Computed values

Formula & Space group & Case & Method & Remark & Result & measured \\
\hline
GaIn$_2$P$_3$ & #119 & - & RPBE & - & computed energy gap 0.99 eV & - \\
Ni$_2$CoSi$_6$ & #71 & neutral vacant Si site (next to 2 Co and 2 Ni), 36-atom supercell, referenced to the pure elements & DFT (PBEsol) & - & E$_{form}$ 2.05 eV & - \\
Cd2ZnS3 & P3m1 & P substituting for S (site 6 of 6), 16.7% P & DFT (PBE) & - & lattice parameter a 4.017 Å; unit-cell parameter c 20.46 Å; average nearest-neighbor distance at the 4-coordinate dopant site 2.568 Å; volume change per atom -0.461 % & - \\
hexagonal Laves phase Cr$_2$Ta & - & (10-10) slab, film 12.6 angstroms in thickness & DFT (r2SCAN) & doubtful & electron work function 4.34 eV & - \\
LiNa$_2$Te$_3$ & #63 & (100) slab, film 21.1 angstroms in thickness & DFT (PBE) & - & electronic DOS in a window of about ±0.2 eV centered on the Fermi energy 0.376 states/eV per atom & - \\
InAu2Bi & P-6m2 & - & DFT (r2SCAN) & - & electronic DOS in a window of about ±0.4 eV centered on the Fermi energy 0.340 states/eV per atom & - \\
CsCl-type SiRu & Pm-3m & - & DFT (PBEsol) & - & lattice parameter a 2.910 Å; crystallographic density D$_x$ 8.707 g/cm3; average nearest-neighbor distance ⟨d$_{NN}$⟩ 2.520 Å; minimum distance between any two atoms 2.520 Å & a = 2.909 Å (CsCl type), density = 8.5 g/cm³ (β, B2) \\
6H-zinc monosulfide & - & neutral vacant S site (site 1 of 3), 36-atom host supercell, Zn-rich regime & DFT (PBE) & - & E$_{form}$ 1.94 eV & - \\
AuYGe & #186 & (11-20) slab, film 6.7 angstroms in thickness & PET-OMat-S (machine-learned potential) & - & E$_{surf}$ 1.14 J/m2 & - \\
BiAsS$_2$I$_2$ & #26 & - & HSE06@PBE & - & computed energy gap 2.10 eV & - \\
TiPtNiAl3 & Amm2 & (010) surface, 7.8 Å film & DFT (PBEsol) & - & electron work function 4.45 eV & - \\
Ga$_3$In$_2$P$_2$As$_3$ & #44 & (010) slab, film 8.1 angstroms in thickness & DFT-LDA & - & EA 4.22 eV & - \\